DFT results

Q: What does HSE06 (as a correction to r²SCAN forces) give for cubic indium sesquioxide?
A: The lattice constant a is 10.151 Å.
In experiments on it, a = 10.14 Å (cubic).

Q: What does hybrid DFT (HSE06) give for an interstitial hydrogen atom paired with a substitutional nitrogen atom in diamond (carbon) (charge +1, spin 1/2, about C3v symmetry, nucleus: C with 4 C at 1.52 to 1.55 Å, 2.27 Å from the atom with the most spin, mean of 3 alike)?
A: The principal ¹³C hyperfine value (smallest in size) is 21.4 MHz, the principal ¹³C hyperfine value (middle in size) is 21.8 MHz, the principal ¹³C hyperfine value (largest in size) is 35.0 MHz and the core-polarization part of the isotropic ¹³C hyperfine coupling is -3.88 MHz.

Task: estimate the CCSD(T)//ωB97X-D3(BJ) result for the gas-phase dissociative ionization e⁻ + MnI3 → MnI2⁺ + I + 2 e⁻ (remark: not checked against measurements; includes a large, rough spin-orbit shift).
Answer: thermochemical threshold energy at 0 K 10.24 eV

Task: estimate the PBEsol ΔSCF on r²SCAN+rVV10 geometries result for a C atom (bonded to 3 H and N; one of 2 alike) of intact adsorbed SiMe3(NMe2) on Ru(0001) surface with a 1/4 ML p(2×2) oxygen adlayer in hcp hollow sites (θ = 0.99 nm⁻²) (remark: its lab check passed, but had no case like this).
Answer: core-level C 1s binding energy (from the Fermi level, calibrated to one measured line) 285.13 eV

Task: estimate the r²SCAN on r²SCAN+rVV10 geometries result for the reaction C=C + HF → C(F)-CH of one molecule with one C=C bond in hydrogenated amorphous carbon (a-C:H) with 36% H (modelled as C96H54) (at one 1.35 Å bond picked for a low transition state, with the attacked C bonded to 3 C, and the double bond's other C to 3 C at angles of 109° and 115° to the bond) (remark: barely checked against measurements; the glass is a bond-switching model; probably about 0.2 eV too low, to judge by coupled cluster on molecules).
Answer: transition-state energy (relative to the free gas and the empty glass) 0.78 eV and activation barrier (from the molecule's lowest state beside the bond) 1.06 eV

Q: What does r²SCAN+SOC give for Hf3Ir5B2 [No. 127] (r2SCAN-optimized geometry)?
A: The ballistic conductance per area (across the (001) plane) is 0.913 ×10¹⁵ S/m², the ballistic conductance per area (across the (100) plane) is 0.0724 ×10¹⁵ S/m², the ballistic conductance per area (across the (110) plane) is 0.0701 ×10¹⁵ S/m², the ballistic conductance per area (across the (101) plane) is 0.858 ×10¹⁵ S/m² and the ballistic conductance per area (across the (111) plane) is 0.812 ×10¹⁵ S/m².

Q: What does r²SCAN on an unrelaxed geometry taken from a crystal give for gaseous Ir(hfac)(C2H4)2 (from the crystal with space group Pnma, 4 formula units per primitive cell, hypothetical packing copied from the Rh analogue)?
A: The energy of the S = 1 state relative to the S = 0 state is 224 kJ/mol.

Q: What does r²SCAN ΔSCF on r²SCAN+rVV10 geometries give for a surface C atom (bonded to 3 H, and to C of the adsorbate; 0.1 Å above the adsorbate-free surface's top heavy atom) beside reacted hexafluoroacetylacetone (enol) (turned into C6H5F6O2 (with CH3 from the slab, on Si)) on amorphous SiO2 with a surface Si-CH3 density of 4.1 nm⁻² (θ = 0.69 nm⁻²) (remark: its lab check passed, but had no case like this; one small patch, and a learned potential made the glass; other products may be lower)?
A: The core-level C 1s binding energy (from the vacuum level of the adsorbate-free surface, calibrated to one measured line) is 290.09 eV.

Q: What does B2GP-PLYP-D3(BJ)//ωB97X-D3(BJ) give for the gas-phase dissociation 1,4-C6H4F2 → C6H4F (SMILES Fc1cc[c]cc1) + F (parent molecule: 1,4-difluorobenzene) (remark: not checked against measurements)?
A: The bond dissociation energy at 0 K is 5.40 eV.

Q: What does DFT (r2SCAN) give for the V_Ti–B complex in titanium(III) nitride [No. 225] (remark: not checked against measurements)?
A: The log10 of the vacancies per host atom needed to trap half of the B (100 °C) is -53.4, the log10 of the vacancies per host atom needed to trap half of the B (400 °C) is -29.7 and the log10 of the vacancies per host atom needed to trap half of the B (800 °C) is -18.7.

Q: What does transition-state theory on r²SCAN+rVV10 give for the reaction [C2H3O2]* + Ru(dmpd)2 → dmpd* + [C2H3O2]Ru(dmpd) (Ru(dmpd)2 = bis(2,4-dimethylpentadienyl)ruthenium) at a full inhibitor layer of acetic acid (bound by AcOH + NH2* → C2H3O2* + NH3; 4.3 per nm²), less one molecule per cell, on a-Si3N4 surface bearing 4.3 NH2 groups and 4.3 NH groups per nm² (1.16 nm² periodic slab, gas held at 10 Pa) (remark: not checked against measurements; from a constrained structure, not a true saddle; its edge-sharing tetrahedra may be unusually reactive; one patch of a glass that a learned potential made; the final products' energy is unknown; the slab has a lower form; with estimated vibrations)?
A: The log10 of the net rate per site in s⁻¹, ignoring competing reactions (150 °C) is -46.5, the log10 of the net rate per site in s⁻¹, ignoring competing reactions (250 °C) is -38.0 and the log10 of the net rate per site in s⁻¹, ignoring competing reactions (350 °C) is -32.3.

Q: What does rev-vdW-DF2 give for an ordered monolayer of the phosphonic acid C12H27O3P (R-PO(OH)2 → RPO3* + H2, R = dodecyl) on Mo(110) (clean surface) (coverage 3.58 molecules nm⁻², 1 per surface cell) (remark: this kind of calculation missed its lab check)?
A: The monolayer thickness (from the uncoated surface's top atom to the molecules', not counting H) is 12.8 Å.

Task: estimate the HSE06+rVV10 on r²SCAN+rVV10 geometries result for lone aluminum atom on a free-standing one-layer 1H-WSe2 membrane with one missing Se atom in the top face (remark: not checked against measurements; assumes that the spin changes freely).
Answer: barrier to pass through the sheet from where it lands (from above) 3.43 eV and barrier to pass through the sheet from where it lands (from below) 2.16 eV

Task: estimate the r²SCAN-D4/SMD//B3LYP-D4 with 12 explicit outer waters result for [NbO(OH)2(H2O)3]⁺(aq) = [NbO(OH)3(H2O)2](aq) + H⁺(aq) (remark: the same calculation in ωB97M-V/SMD missed its lab check; the method's mean absolute error on like measurements is 2.6 log units).
Answer: pKa at 25 °C 2.3

Task: estimate the rev-vdW-DF2 on r²SCAN+rVV10 geometries result for one CH4 molecule in organosilica glass (SiCOH) with Si:CH3 = 3:2 (model composition Si27C18O45H54) (remark: not checked against measurements; the glass is a bond-switching model).
Answer: solution energy at the lowest site (from the free gas, negative if bound, median over 5 cells) -0.24 eV

Task: estimate the DFT (PBEsol) result for orthorhombic antipolar HfO2 (space group No. 61, Pbca) containing uncompensated oxygen vacancies on 3.12% of the O sublattice (sharing the in-plane lattice of the polar phase's (001) film at 0% biaxial strain, in the orientation where its own energy is lowest, Hf32O62 computational cell) (remark: not checked against measurements).
Answer: energy relative to the polar Pca21 film -17.8 meV per formula unit

Task: estimate the r²SCAN+rVV10 result for an N atom (bonded to 2 H and N) of intact adsorbed N2H4 on amorphous Al2O3 with 7.2 F atoms/nm² (θ = 0.90 nm⁻²) (remark: one small patch, and a learned potential made the glass; the surface is metastable, as it has a lower form).
Answer: shortest bond length N-H 1.01 Å, longest bond length N-H 1.02 Å, bond length N-N 1.45 Å and height above the adsorbate-free surface's top heavy atom 0.7 Å

Q: What does DFT (r2SCAN) give for an O atom (bonded to 1 In and 2 Ga; 3.86 Å from the defect) at an O vacancy (charge +2; the missing O was bonded to 3 In and 1 Zn; nearest metals In at 2.2 Å, In at 2.4 Å, In at 2.8 Å, In at 3.3 Å and Zn at 3.5 Å) in amorphous InGaZnO4 of low density (5.53 g/cm³) (remark: such values missed their lab check; a learned potential made the glass; includes a lasting rearrangement of the glass)?
A: The quadrupole coupling C_Q of ¹⁷O is 6.40 MHz and the field-gradient asymmetry η is 0.10.

Task: estimate the LAK with a full core hole on r²SCAN geometries result for an O atom (neighbours Zn at 1.91 Å (which has 4 O), Zn at 1.98 Å (4 O), In at 2.10 Å (4 O); 1.74 Å from the defect) at an O vacancy (charge +2; the missing O was bonded to 2 In and 2 Zn; nearest metals In at 2.2 Å, Zn at 2.2 Å, Zn at 2.2 Å, In at 2.3 Å and Zn at 3.6 Å) in amorphous indium gallium zinc oxide with an atomic ratio of In:Ga:Zn = 5:1:6 (spectral broadening 1 eV, measured ZnO peak used as the energy calibration standard) (remark: such values missed their lab check; a learned potential made the glass; includes a lasting rearrangement of the glass).
Answer: onset of the O K-edge absorption (where the cross-section reaches 0.25 Mb) 531.26 eV, centroid of the O K-edge absorption (over 528 to 548 eV) 538.29 eV, peak energy of the O K-edge absorption (1st of 4 peaks) 533.0 eV, peak energy of the O K-edge absorption (2nd of 4 peaks) 539.8 eV, peak energy of the O K-edge absorption (3rd of 4 peaks) 541.7 eV and peak energy of the O K-edge absorption (4th of 4 peaks) 544.6 eV

Task: estimate the scalar-relativistic r²SCAN result for the isolated neutral Na–Sc diatomic system (lowest state found, referenced to the free atoms) (remark: not checked against measurements).
Answer: interaction energy (0.125 Å apart) 11453.5 eV, interaction energy (0.15 Å apart) 8350.7 eV, interaction energy (0.2 Å apart) 4809.9 eV, interaction energy (0.25 Å apart) 3007.9 eV, interaction energy (0.3 Å apart) 2022.1 eV and interaction energy (0.35 Å apart) 1442.9 eV

Q: What does r²SCAN+rVV10 give for Me2AlCl on bare Cu2O(111) (coverage 0.81 per nm², reacted: split into AlCH3Cl (on Cu and O) and CH3O (with O from the surface, unbound), 1 Al-C bond opened) (remark: not checked against measurements; counts from the monomer, though the vapour can be largely dimers; the surface is metastable, as it has a lower form; other products may be lower)?
A: The reactive adsorption energy from the gas (negative if exothermic) is -3.92 eV.

Q: What does DFT (LDA) give for an antiparallel bilayer of PtS2 on H-MoTe2 sliding from AbA BaC to AbA CbA stacking (sites lettered from the bottom, anions in capitals, strained to a common lattice) (remark: not checked against measurements)?
A: The lattice constant is 3.491 Å, the change in the electrostatic potential step (vacuum above minus below) is -112.9 mV, the switchable 2D polarization (half the magnitude of the change in the vertical dipole per area) is 0.500 pC/m, the sliding barrier (out of AbA BaC stacking) is 33.06 meV per unit cell, the sliding barrier per area (out of AbA BaC stacking) is 3.131 meV/Å² and the sliding barrier (out of AbA CbA stacking) is 21.12 meV per unit cell.

Q: What does PBE0-D3(BJ) give for the gas-phase reaction RhCp(cod) + H2 → RhH(cod) + CpH (cod: 1,5-cyclooctadiene) (remark: not checked against measurements)?
A: The reaction enthalpy at 298 K is 202.8 kJ/mol and the reaction entropy at 298 K and 1 bar is 64 J/(mol K).

Q: What does DD-RSH-CAM give for interstitial Ni in β-Ga2O3 [C2/m] (remark: a lower state may be missing; less sure for a partly filled d or f shell; a charge may not be stable; the host's gap may be too wide; this method missed its lab check)?
A: The transition level above valence band (+3/+2) is 1.04 eV and the transition level below conduction band (+3/+2) is 4.71 eV.

Task: estimate the LAK on r²SCAN geometries result for a Zn atom (neighbours O at 1.99, 2.02 and 2.04 Å; H at 1.71 Å; nearest metal Zn at 2.90 Å; 1.71 Å from the defect) at an O vacancy holding one H (charge 0; as H on metal; the missing O was bonded to 2 Ga and 2 Zn; nearest metals Ga at 1.9 Å, Zn at 2.1 Å, Ga at 2.1 Å, Zn at 3.2 Å and Ga at 3.2 Å) in amorphous gallium-zinc oxide (2:1 Ga:Zn) (remark: a learned potential made the glass; this form is never the stable one in HSE06).
Answer: net s spin on the atom (in its PAW sphere) 0.010 electrons, net p spin on the atom (in its PAW sphere) 0.011 electrons and net d spin on the atom (in its PAW sphere) 0.005 electrons

Q: What does PBEsol ΔSCF on HSE06 geometries give for an O atom (bonded to 2 Si at 1.63 Å with an angle of 130°; 0.1 Å into the amorphous Hf0.5Zr0.5O2 from the interface) in a stack of amorphous Hf0.5Zr0.5O2 on amorphous SiO2 (remark: atoms' shifts narrowly missed their lab check; one small model of the interface)?
A: The core-level O 1s binding-energy shift (relative to the mean line inside the amorphous Hf0.5Zr0.5O2) is 1.50 eV, the initial-state part of the O 1s shift (relative to the mean line inside the amorphous Hf0.5Zr0.5O2) is 0.13 eV and the final-state (screening) part of the O 1s shift (relative to the mean line inside the amorphous Hf0.5Zr0.5O2) is 1.37 eV.

Q: What does detailed balance with unit sticking on optB88-vdW//rev-vdW-DF2 give for the Al(N(CH3)2)2Cl surface species on the (Al,Sc)-terminated Al3Sc(111) facet (remark: the same calculation in rev-vdW-DF2 missed its lab check on binding energies)?
A: The log10 of the desorption rate constant in s⁻¹ (200 °C) is -3.5, the log10 of the desorption rate constant in s⁻¹ (300 °C) is 0.5 and the log10 of the desorption rate constant in s⁻¹ (400 °C) is 3.2.

Task: estimate the DD-PBE0 on HSE06 geometries result for aluminum substituting for hafnium in monoclinic hafnium dioxide (charge +1, spin 1, about C1 symmetry, nucleus: Al with 6 O at 1.84 to 2.10 Å, part of the defect, 2.1 Å from the atom with the most spin) (remark: a lower, rearranged state exists; the isotropic part lacks core polarization).
Answer: isotropic ²⁷Al hyperfine coupling a -7.58 MHz and axial ²⁷Al hyperfine coupling b (A∥ = a + 2b) 0.40 MHz

Q: What does CCSD(T)//ωB97X-D3(BJ) give for the gas-phase electron–CFCl2 collision process yielding the CCl2⁺ fragment ion, a neutral F atom and 2 free electrons (remark: not checked against measurements)?
A: The thermochemical threshold energy at 0 K is 13.31 eV.

Q: What does scalar-relativistic ωB97M-V give for an isolated pair of neutral Fe and Nb atoms (lowest electronic state found, relative to the separate atoms) (remark: not checked against measurements)?
A: The interaction energy (0.25 Å apart) is 10829.3 eV, the interaction energy (0.3 Å apart) is 7075.5 eV, the interaction energy (0.35 Å apart) is 4711.7 eV, the interaction energy (0.4 Å apart) is 3281.1 eV, the interaction energy (0.45 Å apart) is 2349.4 eV and the interaction energy (0.5 Å apart) is 1714.3 eV.

Task: estimate the r²SCAN+rVV10 result for Sc-doped rocksalt GaN with 29.2% of the cation sites substituted (fully relaxed, single Ga34Sc14N48 SQS) (remark: the same calculation in HSE06 missed its lab check).
Answer: theoretical band gap (counting any defect levels) 2.37 eV

Q: What does RPBE//r²SCAN+rVV10 give for the reaction H(g) → H(surface) on H-covered W(110) at a coverage of 3.5 H atoms/nm², starting from the clean surface (surface area of 0.85 nm² per cell) (remark: r2SCAN+rVV10 missed its lab check)?
A: The mean reaction energy (from zero up to this coverage) is -2.91 eV.